Computed values

r²SCAN gives an O atom (bonded to 3 In and 1 Zn at 2.10 to 2.24 Å) in amorphous multicomponent oxide with In, Ga and Zn cations in a mole ratio of 3:1:1 (quenched structure 3, no defects) (remark: such values missed their lab check; a learned potential made the glass) a quadrupole coupling C_Q of ¹⁷O of 2.89 MHz and a field-gradient asymmetry η of 0.57.
r2SCAN+rVV10//rev-vdW-DF2 gives C2H4 adsorbed on Si-terminated tetragonal WSi2(112) (remark: the same calculation in rev-vdW-DF2 missed its lab check on binding energies) a harmonic free energy of adsorption at 10 Pa (200 °C) of -0.33 eV, a harmonic free energy of adsorption at 10 Pa (300 °C) of -0.07 eV and a harmonic free energy of adsorption at 10 Pa (400 °C) of 0.18 eV.
HSE06 (partly with r2SCAN force constants) + T-matrix and Boltzmann transport gives a lithium substitutional ($\mathrm{Li_{C}}$) in C (carbon) [Fd-3m, cubic] (charge state +1, 2 unpaired electrons, off-center Li, free-carrier scattering neglected, defect concentration 1 × 10²⁰ cm⁻³) (remark: the same calculation in r2SCAN missed its lab check on dopants that give free carriers; leaves out scattering by the defect's spin or reorientation; from a small supercell, whose images affect the defect strongly; rough, as a distortion around the defect is nearly unstable) a lattice thermal conductivity at 300 K (with only the defect's mass change) of 2240 W/(m K) and a lattice thermal conductivity at 300 K (with only the defect's force-constant change) of 679 W/(m K).
HSE06//r2SCAN+rVV10 gives the reaction HF(g) → F(surface) + 1/2 H2(g) on F-adsorbed InP(110) (θ = 4.1 F/nm², initially adsorbate-free surface) (cell area 1.47 nm²) (remark: r2SCAN+rVV10 missed its lab check on metals; a rebuilt layer, which a real surface needn't reach) a mean reaction energy (from zero up to this coverage) of -0.43 eV.